Computed values

At the r2SCAN+rVV10 level, RhSiSb (P1) shows a computed band gap of 0.00 eV.

Measurements on LaB6 (Pm-3m) find a density of 4.73 g/cm³ and a cohesive energy of 6.249 eV per atom (atomisation enthalpy at 298 K, laser-induced fluorescence). According to r2SCAN meta-GGA, cubic LaB6 (Pm-3m, No. 221) has a density of 4.72 g/cm³, a cohesive energy of 6.50 eV/atom and a states at Fermi level of 0.113 per eV per atom.

At the r2SCAN+rVV10 level, rhombohedral Cu2O3 (R-3c, No. 167) shows a computed least direct gap of 0.72 eV.

At the r2SCAN+U level, rhombohedral RuInNi2O6 (R3, No. 146) shows a shear modulus of 79 GPa and a Young's modulus of 208 GPa.

At the PBEsol+DMFT at 600 K, paramagnetic level, MgFe3O4 (P2/m) (double counting: following, bands: pbesol, kelvin: 600) shows a gap of the paramagnet by DMFT of 2.6 eV, a paramagnet's largest lasting local moment along one axis by DMFT of 3.85 μB and a largest instantaneous local moment along one axis by DMFT of 3.87 μB.

At the r2SCAN+U+rVV10 level, triclinic CuFeO3H2F (P-1, No. 2) shows a gain of a spin spiral over the lowest collinear order of 2.4 meV per magnetic atom, a twist of the spin spiral of 293 ° per nm and a period of the spin spiral of 12 Å.

According to r2SCAN meta-GGA, cubic ZnMn2Li (F-43m, No. 216) has a largest atomic moment of 3.90 μB, a magnetisation of 0.01 T, a size of the spin polarisation at Fermi level of 12 % and a lead of parallel spins over the best other order of -260 meV per magnetic atom.

At the r2SCAN meta-GGA level, monoclinic NbLi3O4 (C2/m, No. 12) shows a density of 3.44 g/cm³, an energy above competing phases of 14 meV/atom and a cohesive energy of 5.43 eV/atom.

At the r2SCAN+rVV10 level, Ni2Sb2Se5 (Cm) shows a volume of 22.1 Å³/atom.

According to r2SCAN+rVV10, triclinic Rh2GeS5 (P-1, No. 2) has a volume of 18.1 Å³/atom.

According to r2SCAN+rVV10, trigonal RuAlBiTe5 (P-3m1, No. 164) has a density of 6.90 g/cm³, an energy above competing phases of 164 meV/atom, a cohesive energy of 3.43 eV/atom and a states at Fermi level of 0.22 per eV per atom.

At the HSE06 hybrid DFT level, monoclinic In2GeSe4 (C2/m, No. 12) shows a computed least direct gap of 0.93 eV.